{"formula": "wurtzite Al0.67Sc0.33N with B on 2.08% of the cation sites", "case": "stress-free, one quasi-random Al31Sc16BN48 cell", "xc": "HSE06", "remark": "this method missed its lab check", "calculated band gap (counting any defect levels) [eV]": 4.14}
{"formula": "a-InGaZnO (In:Ga:Zn = 1:1:2)", "case": "In atom (bonded to 5 O at 2.04 to 2.20 Å) (the higher in coupling of 2 such), quenched sample no. 5, free of defects", "xc": "r²SCAN with semicore states", "remark": "such values missed their lab check, which had only other elements; a learned potential made the glass", "quadrupole coupling C_Q of ¹¹⁵In [MHz]": 262}
{"formula": "conversion of adsorbed CH3CCHCCH and adsorbed oxygen into adsorbed CH2CCHCCH and adsorbed OH on Mo(321)", "xc": "optB88-vdW//rev-vdW-DF2", "remark": "the same calculation in rev-vdW-DF2 missed its lab check", "activation barrier from the separately adsorbed reactants [eV]": 1.69}
{"formula": "amorphous InGaZnO4 (cooled at 270 K/ps)", "case": "O atom (bonded to 2 In and 2 Zn; 3.76 Å from the defect) at an O vacancy holding two H (charge +2; as one H on metal and a hydroxyl; the missing O was bonded to 1 In, 1 Ga and 2 Zn; nearest metals Ga at 1.8 Å, In at 2.1 Å, Zn at 2.4 Å, Zn at 2.5 Å and In at 3.5 Å)", "xc": "r2SCAN", "remark": "not checked against measurements; a learned potential made the glass; without the cell's charged background, about 0.2 eV higher per unit of positive charge; with the core hole its sign may differ", "initial-state O 1s binding-energy shift (relative to its element's mean in the defect-free film) [eV]": 0.20, "initial-state O 1s binding-energy shift (relative to the same atom without the defect) [eV]": 0.05}
{"formula": "solid C7H12Cl3N3Si (SMILES Cl[Si-]1(Cl)(Cl)N2CCC[N+]3=C2N1CCC3)", "case": "molecular solid crystallizing in P21/c, primitive cell containing 4 formula units", "xc": "rev-vdW-DF2", "remark": "this method missed its lab check on differences between like compounds; this functional's sublimation energies depend on the pseudopotentials", "static sublimation energy (no vibrations) [kJ/mol]": 135.0, "sublimation enthalpy at 298 K (estimated as the static energy minus 2RT) [kJ/mol]": 130.0, "energy to separate the crystal into unrelaxed molecules [kJ/mol]": 147.2, "energy change of a free molecule on relaxing from its shape in the crystal [kJ/mol]": -12.3}
{"formula": "NH2 adsorbate on a fluorinated α-Al2O3(0001) slab, 15.3 bridging F atoms/nm²", "case": "coverage 0.73 × 10¹⁴ cm⁻², molecular state", "xc": "HSE06-D3//r²SCAN+rVV10", "remark": "not checked against measurements", "adsorption energy (negative if bound) [eV]": -0.13}
{"formula": "otherwise hydrogen-terminated Si(001) 2x1 surface with rebonded SB-type steps", "case": "reaction SiH4(g) → SiH3* + H* (dissociative adsorption) at the two atoms of the upper terrace's last dimer (bare Si and bare Si), surface supercell of 4.73 nm²", "xc": "r²SCAN+rVV10", "zero-point correction to the activation barrier (from the adsorbed state) [eV]": 0.00, "zero-point correction to the transition-state energy (relative to the separated reactants) [eV]": 0.02, "zero-point correction to the adsorption energy before reaction [eV]": 0.02, "zero-point correction to the reaction energy (from the separated reactants to the product) [eV]": 0.05}
{"formula": "gaseous MoBr5", "case": "name: molybdenum pentabromide", "xc": "ωB97X-D3(BJ)", "zero-point energy [eV]": 0.133, "lowest harmonic wavenumber [cm-1]": 11, "highest harmonic wavenumber [cm-1]": 369}
{"formula": "amorphous Si3N4 with 4.3 NH2 and 4.3 NH per nm²", "case": "reaction C2H2N3* + H* → triazole at a full inhibitor layer of 1,2,4-triazole (bound by triazole + NH2* → C2H2N3* + NH3; 3.4 per nm²), 1.16 nm² cell", "xc": "transition-state theory on ωB97M-V//r²SCAN+rVV10", "remark": "r2SCAN+rVV10 missed its lab check on layers' densities and losses; a higher saddle may lie on the way; its edge-sharing tetrahedra may be unusually reactive; one patch of a glass that a learned potential made; the slab has a lower form", "Arrhenius activation energy of the forward reaction (250 °C) [eV]": 1.74, "log10 of the rate constant of the forward reaction in s⁻¹ (250 °C)": -4.2, "log10 of the reverse rate constant in s⁻¹ (250 °C)": 12.8}
{"formula": "WSi2", "sg": "I4/mmm", "case": "Sn migration by the vacancy mechanism, on Si's site, paired with a vacancy of Si", "xc": "r2SCAN", "remark": "not checked against measurements; activation energies built on it missed their lab check", "migration barrier (within the (001) plane) [eV]": 0.91, "upper bound on the migration barrier (in all three dimensions) [eV]": 1.82, "top of the highest hop in which the guest moves (above the lowest guest-vacancy pair) [eV]": 0.63}
{"formula": "m-O2Zr", "case": "Ge at the Zr position complexed with a native O interstitial, charge state -2, at the O site coordinated by 3 Zr at 2.05–2.16 Å", "xc": "r2SCAN", "Bader charge of O (one atom 2.7 Å from the defect's centre) [e]": -1.29, "Bader charge of O (one atom 2.9 Å from the defect's centre) [e]": -1.32, "Bader charge of O (one atom 3.1 Å from the defect's centre) [e]": -1.29, "Bader charge of O (one atom 3.2 Å from the defect's centre) [e]": -1.33, "Bader charge of Zr (one atom 3.3 Å from the defect's centre) [e]": 2.68, "Bader charge of O (one atom 3.3 Å from the defect's centre) [e]": -1.37}
{"formula": "amorphous C96H54 (a-C:H, [H] = 36 at.%)", "case": "one H2 molecule, at the bottleneck of one simulation cell, centered 1.69 Å from the nearest atom of the unperturbed glass, shortest guest–host contact H···H 1.77 Å", "xc": "rev-vdW-DF2 on r²SCAN+rVV10 geometries", "remark": "the same calculation in r2SCAN+rVV10 missed its lab check on average over such films; the glass is a bond-switching model", "barrier to permeation (highest point of the easiest path through the glass, relative to the free gas) [eV]": 0.67, "barrier to diffusion (highest point of the easiest path through the glass, relative to the lowest site) [eV]": 0.77}
{"formula": "amorphous SiOCN with 11% H (modelled as Si40O40N18C10H14)", "case": "one CH4 molecule, at one cell's lowest site, centred 2.94 Å from the nearest atom of the undisturbed glass, closest contact H to H 2.45 Å", "xc": "rev-vdW-DF2 on r²SCAN+rVV10 geometries", "remark": "not checked against measurements; the glass is a bond-switching model", "solution energy (from the free gas, negative if bound) [eV]": -0.35}
{"formula": "loss of H⁺ from [Ni(C6H5N3)(H2O)5]²⁺ to form [Ni(C6H4N3)(H2O)5]⁺ in aqueous solution", "case": "ligand, in any protonation state: benzotriazole", "xc": "r²SCAN-D4/SMD//B3LYP-D4 with 12 explicit outer waters", "remark": "the same calculation in ωB97M-V/SMD missed its lab check; the method's mean absolute error on like measurements is 2.6 log units", "pKa at 25 °C": 1.1}
{"formula": "cyclo[CH(CH(CH3)2)CH2CH2CH(CH3)CH2CH2] adsorbed on Ru(10-15)", "xc": "detailed balance with unit sticking on rev-vdW-DF2", "remark": "this method missed its lab check on binding energies", "log10 of the desorption rate constant in s⁻¹ (200 °C)": 3.0, "log10 of the desorption rate constant in s⁻¹ (300 °C)": 5.5, "log10 of the desorption rate constant in s⁻¹ (400 °C)": 7.2}
{"formula": "amorphous SiO2 surface at a coverage of 4.1 OH per nm²", "case": "surface Si atom (bonded to 3 O, and to O of the adsorbate; 1.7 Å below the adsorbate-free surface's top heavy atom) beside reacted SO2 (inserted into a surface Si-O bond), at a coverage of 0.69/nm²", "xc": "r²SCAN+rVV10", "remark": "one small patch, and a learned potential made the glass; the surface is metastable, as it has a lower form; other products may be lower", "shortest bond length Si-O [Å]": 1.61, "longest bond length Si-O [Å]": 1.62, "bond length Si-O (to the adsorbate) [Å]": 1.68}
{"formula": "reaction Ir(cod)Cp(g) + 26 H2O(g) → Ir(s) + 13 CO2(g) + 69/2 H2(g)", "case": "cod: 1,5-cyclooctadiene", "xc": "RPBE//rev-vdW-DF2", "remark": "this method missed its lab check, putting depositions too far uphill", "electronic reaction energy [eV]": 10.06, "reaction free energy with each gas at 1 bar (200 °C) [eV]": -6.68, "reaction free energy with each gas at 1 bar (300 °C) [eV]": -8.90, "reaction free energy with each gas at 1 bar (400 °C) [eV]": -11.21}
{"formula": "a-InGaZnO (In:Ga:Zn = 5:1:3)", "case": "Zn atom (neighbours O at 1.93, 1.94 and 2.04 Å; H at 1.64 Å; nearest metal In at 2.75 Å; 1.64 Å from the defect) at an O vacancy holding one H (charge -1; as H on metal; the missing O was bonded to 3 In and 1 Zn; nearest metals In at 1.9 Å, Zn at 2.3 Å, In at 2.3 Å, In at 2.5 Å and In at 3.7 Å)", "xc": "r2SCAN", "remark": "not checked against measurements; a learned potential made the glass; it may ionize in a larger cell; metals trap two of the electrons, and in HSE06 such forms are almost never as stable as charge +1; without the cell's charged background, about 0.2 eV higher per unit of positive charge; with the core hole its sign may differ", "initial-state Zn 1s binding-energy shift (relative to its element's mean in the defect-free film) [eV]": -0.06, "initial-state Zn 1s binding-energy shift (relative to the same atom without the defect) [eV]": 0.15}
{"formula": "Ta-decorated Σ5 (310)[001] symmetric tilt GB in face-centred cubic Cu", "case": "dopant on Cu site, 4.95 dopant atoms/nm²", "xc": "r2SCAN", "shortest Ta-Cu distance [Å]": 2.64, "Bader charge of the Ta solute [e]": 1.34, "expansion normal to the boundary, relative to the clean one [Å]": 0.17}
{"formula": "gaseous Al(SiH3)Cl", "case": "name: chloro(silyl)aluminium", "xc": "ωB97M-V//ωB97X-D3(BJ)", "root-mean-square radius of the orbital emptied by vertical ionization [Å]": 2.0}
{"formula": "O3 over chlorinated rutile TiO2(110) bearing Cl at 2.6 nm⁻² in terminal and 2.6 nm⁻² in bridging sites", "case": "coverage 0.87 × 10¹⁴ cm⁻², molecular state", "xc": "r²SCAN+rVV10", "deformation energy of the surface [eV]": 0.12, "deformation energy of the adsorbate [eV]": 0.02, "interaction energy of the deformed adsorbate and surface [eV]": -1.05, "nonlocal dispersion term of the adsorption energy [eV]": -0.29, "zero-point energy change on adsorption [eV]": 0.05, "highest harmonic wavenumber of the adsorbate [cm-1]": 1166}
{"formula": "3C-CSi", "sg": "F-43m", "case": "Zn at the Si position, energetically preferred configuration in each charge state", "xc": "DD-r²SCAN", "remark": "not checked against measurements", "relaxation volume (charge -1, Fermi level at the valence band top) [Å³]": 5.5, "relaxation volume (charge -1, Fermi level at the conduction band bottom) [Å³]": 5.8, "slope of the formation energy with tensile biaxial strain in the (001) plane (charge -1, Fermi level at the valence band top) [meV/%]": -108, "slope of the formation energy with tensile strain under uniaxial stress along [110] (charge -1, Fermi level at the valence band top, minimum over orientations) [meV/%]": -79, "slope of the formation energy with tensile strain under uniaxial stress along [110] (charge -1, Fermi level at the valence band top, maximum over orientations) [meV/%]": -36}
{"formula": "TiF4* + H* → TiF3* + HF* on the Si-terminated C49-TiSi2(021) surface (lattice parameters a < c < b)", "xc": "RPBE//rev-vdW-DF2", "remark": "only an estimate, as no saddle converged", "activation barrier from the separately adsorbed reactants [eV]": 1.96}
{"formula": "rutile TiO2 with 4 Sc for Ti and 4 Sb for Ti in 8 formula units", "case": "lowest arrangement found, stress-free, space group Cmmm, the ideal rutile cell's axes a ≤ b, single domain at 0 K and fixed strain", "xc": "r²SCAN+rVV10 with PBEsol's Born charges and ε∞", "remark": "this method missed its lab check; undoped rutile TiO2 comes out much too soft", "mean static permittivity": 13.9, "static permittivity along a": 13.5, "static permittivity along b": 13.5, "static permittivity along c": 14.6}
{"formula": "non-polar orthorhombic (Pbcn) HfO2 with Al on 12.5% of the cation sites, Ce on 6.25% of the cation sites and compensating vacancies on 3.12% of the O sites", "case": "stress-free, one quasi-random Hf26Al4Ce2O62 cell", "xc": "r²SCAN+rVV10", "remark": "not checked against measurements", "energy relative to the polar Pca21 phase [meV per formula unit]": 47.5}
{"formula": "substitutional N on the O site in amorphous In-Zn-O (In:Zn = 2:1)", "case": "averaged over sites", "xc": "HSE06 (relaxed in HSE06)", "remark": "a learned potential made the glass; not checked against measurements, and a related check on crystals missed", "reaction energy of filling the O vacancy (negative if favourable) (from ½N2, charge +2 when empty and -1 when filled, Fermi level at the conduction band minimum) [eV]": 2.06}
{"formula": "aqueous conversion of [Co(C4H4O5)(H2O)3] (octahedral, quartet, ligand bound by 1 alcohol OH and 2 carboxyl O, protonated at coordinated alcohol O) to [Co(C4H4O5)(H2O)4] (octahedral, quartet, ligand bound by 2 carboxyl O, protonated at alcohol O)", "case": "balanced by liquid water; ligand, in any protonation state: L-malate", "xc": "LC-ωPBE-D3(BJ)/SMD//B3LYP-D4 with no outer waters", "remark": "not checked against measurements", "standard Gibbs energy change at 25 °C [kJ/mol]": 28.7}
{"formula": "near-interfacial O_i defect in an a-Al2O3/a-InGaZn4O7 stack", "case": "7.0 Å into the amorphous InGaZn4O7 from interface 2, bonded to 1 In + 3 Zn at charge +2, bonded to 1 Ga + 2 In + 1 Zn at charge -2", "xc": "TASK", "remark": "one site in one model; shallow levels aren't counted; the defect moves or rebonds away from this site", "stable charge with the Fermi level at the VBM of amorphous InGaZn4O7 [e]": 0.00, "stable charge with the Fermi level at the CBM of amorphous InGaZn4O7 [e]": -2}
{"formula": "interstitial H near the interface of monoclinic HfO2(001) on amorphous SiO2", "case": "5.6 Å into the monoclinic HfO2 from interface 2, bonded to 1 O at charge +1, bonded to 3 Hf at charge -1, Fermi level at the VBM of monoclinic HfO2, against H2 molecules", "xc": "r2SCAN", "remark": "one site in one model; the H stays a proton, with its electrons on the stack's own atoms; not checked against measurements", "formation energy (charge 0) [eV]": 2.63}
{"formula": "2D MoS2 (one monolayer thick) after swapping 8.6 S atoms per square nanometre for F", "case": "cell area 1.40 nm²", "xc": "r²SCAN+rVV10", "remark": "a rebuilt layer, which a real surface needn't reach", "shift of the vacuum level from the unmodified surface (against the potential deep in the slab) [eV]": -0.27}
{"formula": "gaseous CoOCp(CO)", "xc": "ωB97M-V//ωB97X-D3(BJ)", "remark": "the singlet is spin-contaminated, so the true gap may be twice this; a species has a lower, rearranged form", "energy of the singlet relative to the triplet [kJ/mol]": 22.8}
{"formula": "monoclinic HfO2", "case": "native O interstitial, charge +1, spin 1/2, about C1 symmetry, nucleus: Hf with 7 O at 2.04 to 2.29 Å, 3.58 Å from the atom with the most spin", "xc": "PBEsol on HSE06 geometries", "net spin on the atom (in its Voronoi cell) [electrons]": -0.002}